Simulation summary

| Crystal | Symmetry | Theory | Remark | Highest zone-center phonon frequency [cm⁻¹] |
|---|---|---|---|---|
| rubidium hexafluorozirconate (Rb2ZrF6) | No. 164 | PET-OMat, harmonic, on a structure that the potential relaxed and DFT didn't | without LO-TO splitting | 555 |
| Sc3CrO6 | No. 148 | r2SCANh | without LO-TO splitting | 711 |